crystal; space group; case; functional; mean atomic volume [A^3/atom]
NbSbBr; No. 156; biaxially strained by -0.5% in the (0001) plane; vdW-DF-cx; 23.7